First-principles data

PSCl (P3m1, #156) | rVV10 | volume: 21 Å³ per atom
AuPS<sub>2</sub> (Cm, #8) | MACE-MPA-0+D3(BJ) (machine-learned potential) | volume: 22 Å³ per atom
Zr<sub>2</sub>RuSi<sub>2</sub> (Immm, #71) | PET-OMat-S (machine-learned potential) | volume: 17 Å³ per atom
BaMg<sub>2</sub>P<sub>2</sub> (I4/mmm, #139) | GGA-PBEsol | calculated band gap: 0.5 eV
Zr<sub>2</sub>ZnIn (P4/mmm, #123) | HSE06 | calculated band gap: 0.0 eV
Cs<sub>3</sub>KLi<sub>2</sub>P<sub>2</sub> (Pm, #6) | r2SCAN+D4 (remark: without LO-TO splitting) | highest zone-center phonon: 518 cm⁻¹
Ti<sub>2</sub>VSi<sub>3</sub> (Amm2, #38) | LDA | density of states within about 0.2 eV of the Fermi level: 0.664 states/eV per atom
Y3ZnAl2 (P4/mmm) | GGA-PBEsol | bulk modulus: 68 GPa